DFT results

With PBEsol, we obtain for Pb substituting for Ag in AgAlSe2 (P-4m2) (1 in 8) a substitution energy of 1.41 eV.